With PBEsol, we obtain for α-WSnO4 an electron band mass of 1.65 mₑ.